With transition-state theory on HSE06-D3(BJ)//r2SCAN+rVV10 with a CCSD(T) cluster correction, we obtain for the reaction O-SiH2(NHtBu)* + NH3 → O-SiH(NH2)(NHtBu)* + H2 (co-reactant's ligand exchange; following O-H* + SiH2(NHtBu)2 → O-SiH2(NHtBu)* + tBuNH2; the grafted Si is bonded to one O of the surface) on α-cristobalite SiO2(101) with 4.9 single silanols per nm² (1.63 nm² cell) (remark: r2SCAN+rVV10 missed its lab check on barriers; a higher saddle may lie on the way) a log10 of the number of barrier crossings per second per free site from the gas at 1 Torr and 100 °C of -14.4, a log10 of the number of barrier crossings per second per free site from the gas at 1 Torr and 200 °C of -11.2, a log10 of the number of barrier crossings per second per free site from the gas at 1 Torr and 300 °C of -9.1, a log10 of the number of barrier crossings per second per free site from the gas at 1 Torr and 400 °C of -7.7, a decadic logarithm of the unimolecular rate constant (s⁻¹) for reaction of the adsorbed complex at 100 °C of -12.4 and a decadic logarithm of the unimolecular rate constant (s⁻¹) for reaction of the adsorbed complex at 200 °C of -7.5.